Calculated properties

[DD-PBE0 on r2SCAN geometries] interstitially incorporated Ru in amorphous WO3, averaged over the lowest-energy site in each cell (remark: not checked against measurements; a learned potential made the glass): transition level above valence band (+4/+3) = 2.32 eV
[HSE] wurtzite GaN (P63mc), Li on Ga's site next to Sn on Ga's site, in its lowest form at each charge (remark: the spin is unsure; not checked against measurements): transition level above valence band (+1/0) = 0.30 eV, pressure coefficient of the transition level's height above the valence band (+1/0) = -10 meV/GPa, pressure coefficient of the transition level's depth below the conduction band (+1/0) = 48 meV/GPa
[PBEsol on r2SCAN geometries] interstitially incorporated Fe in amorphous Si3N4, averaged over the lowest-energy site in each cell (remark: not checked against measurements; a learned potential made the glass; the guest binds to a flaw of the glass in some cells): transition level above valence band (+2/+1) = 0.90 eV
[DD-r2SCAN] sphalerite zinc monoselenide, Zn vacancy defect, total spin moment of 1 μB in the +1 charge state and 0 μB in the 0 charge state (remark: the same atoms are lower as another defect): transition level above valence band (+1/0) = 0.22 eV, transition level below conduction band (+1/0) = 2.59 eV
[r2SCAN with HSE06 band edges] cubic MgZn3Se4 (P-43m, no. 215), Mo interstitial, alloy with an ordered atomic arrangement (remark: a lower state may be missing; less sure for a partly filled d or f shell; the host's gap may be too narrow): transition level above valence band (+2/+1) = 1.47 eV, transition level below conduction band (+2/+1) = 1.17 eV, transition level above valence band (+1/0) = 2.23 eV, transition level below conduction band (+1/0) = 0.41 eV
[HSE] A-type lanthanum sesquioxide, La-site Al (remark: r2SCAN misplaces the host's 4f levels; the host's gap may be too narrow): transition level above valence band (0/-1) = 4.81 eV, transition level below conduction band (0/-1) = 0.43 eV
[r2SCAN with HSE06 band edges] tetragonal perovskite barium metatitanate, Ba-site Au (remark: the perfect host is probably unstable at 0 K; spin-orbit coupling matters here, and is left out; less sure for a partly filled d or f shell; the host's gap is unsure; this method missed its lab check): transition level above valence band (+1/-1) = 1.77 eV, transition level below conduction band (+1/-1) = 1.54 eV
[G0W0@r2SCAN + r2SCAN relaxation energies] ordered inverse spinel dizinc stannate (P4122, no. 91), O-site As, 8d site, nearest neighbors 3 Zn + 1 Sn, mean bond length 2.04 Å (remark: a charge may not be stable; the host's gap may be too narrow; not converged with the cell's size; not checked against measurements): transition level above valence band (+2/+1) = 2.29 eV
[HISS] alpha-quartz SiO2 (P3221), B on Si's site next to Ge on Si's site, net spin 1 μB at charge 0 and 0 μB at charge -1 (remark: this method missed its lab check): transition level above valence band (0/-1) = 2.60 eV, transition level below conduction band (0/-1) = 6.38 eV
[HSE] rhombohedral dibismuth tritelluride (R-3m, no. 166), Bi-site Ge (remark: spin-orbit coupling matters here, and is left out; a charge may not be stable; this method missed its lab check): transition level above valence band (+1/-1) = 0.05 eV, transition level below conduction band (+1/-1) = 0.82 eV
[HISS] HfZrO4 (hafnium zirconate) (Pc, no. 7), pair made of Zr-site La and an O vacancy defect, O site, 1 Hf + 2 Zr neighbours at a mean 2.11 Å, net moment 1 μB at charge -2 and 0 μB at charge -3 (remark: one charge is never the lowest (negative U); this method missed its lab check): transition level above valence band (-2/-3) = 5.96 eV, transition level below conduction band (-2/-3) = 0.54 eV
[r2SCAN with HSE06 band edges] zinc-blende ZnS (F-43m), Ni on Zn's site (remark: less sure for a partly filled d or f shell; the host's gap may be too narrow; this method missed its lab check): transition level above valence band (+1/0) = 0.48 eV, transition level below conduction band (+1/0) = 2.90 eV, transition level above valence band (0/-1) = 2.27 eV, transition level below conduction band (0/-1) = 1.10 eV; vs expt.: ZnS (phase not stated): defect level above the valence band 0.75 eV (for Ni, donor (0/+), substitutional on cation site), defect level above the valence band 2.46 eV (for Ni, acceptor (-/0), substitutional on cation site), defect level above the valence band 2.48 eV (for Ni, single acceptor (0/-))
[HSE] diamond cubic elemental silicon, pair made of substitutional Bi and interstitial Si, lowest formation energy configuration for each q: transition level above valence band (+1/0) = 0.61 eV, pressure coefficient of the transition level's height above the valence band (+1/0) = 3 meV/GPa, pressure coefficient of the transition level's depth below the conduction band (+1/0) = -21 meV/GPa
[DD-PBE0 on r2SCAN geometries] interstitially incorporated Zr in amorphous HfO2, averaged over the lowest-energy site in each cell (remark: not checked against measurements; a learned potential made the glass; charge or spin leaves the guest in some cells; a charge between them is left out, as it didn't stay on the guest): transition level above valence band (+3/+1) = 4.45 eV
[HSE] anatase titanium(IV) oxide, O-site N, total spin moment of 1 μB in the 0 charge state and 0 μB in the -1 charge state (remark: one charge is never the lowest (negative U)): transition level above valence band (0/-1) = 1.71 eV, transition level below conduction band (0/-1) = 1.97 eV; vs expt.: TiO2 (phase not stated): defect level above the valence band 750 meV (for N, acceptor, N 2p states)
[HSE] CaF2 (Fm-3m), C on F's site (remark: the host's gap may be too narrow): transition level above valence band (+3/+2) = 3.67 eV, transition level below conduction band (+3/+2) = 5.78 eV, transition level above valence band (+2/+1) = 4.10 eV, transition level below conduction band (+2/+1) = 5.35 eV, transition level above valence band (-1/-2) = 8.23 eV, transition level below conduction band (-1/-2) = 1.21 eV